First-principles data

| crystal | system | theory | remark | result |
|---|---|---|---|---|
| P-doped amorphous SiO2 (PSG) with eight Si atoms for every P atom (simulation cell Si32P4O74) | reaction Si-O + HBr → Si-Br + H-O of one molecule with one Si-O bond, at one 1.63 Å bond picked for a low transition state, with the attacked Si bonded to 4 O, and the leaving O to 2 Si at an angle of 127° to the bond | PBE0-D3(BJ) on r2SCAN+rVV10 geometries | the glass is a bond-switching model | theoretical gap of the cell at Γ (before the molecule comes) 7.93 eV; theoretical gap of the cell at Γ (with the molecule beside it, before it reacts) 6.87 eV; theoretical gap of the cell at Γ (at the transition state) 6.21 eV; theoretical gap of the cell at Γ (in the product) 7.19 eV |
| Al(CH3)2(a) + MoO2Cl2(a) → Al(CH3)2Cl(a) + MoO2Cl(a) on a Mo(111) surface | - | optB88-vdW//rev-vdW-DF2 | the same calculation in rev-vdW-DF2 missed its lab check; a lower minimum lies just before the saddle; the top lies below the separated reactants or products | activation barrier from the separately adsorbed reactants -0.07 eV |
| gas-phase dissociative electron attachment e⁻ + ZnMe2(OMe2) → ZnMe(OMe2) + CH3⁻ | - | PBE0-D3(BJ)//ωB97X-D3(BJ) | not checked against measurements | thermochemical threshold energy at 0 K 3.16 eV |
| gas-phase reaction WF5(NH2) → WF5 + NH2 | - | a collision-limit estimate on r2SCAN-D4//PBE0-D3(BJ) | not checked against measurements | log10 of an upper bound on the high-pressure rate constant in s⁻¹ (200 °C) -18.9; log10 of an upper bound on the high-pressure rate constant in s⁻¹ (300 °C) -12.3; log10 of an upper bound on the high-pressure rate constant in s⁻¹ (400 °C) -7.7 |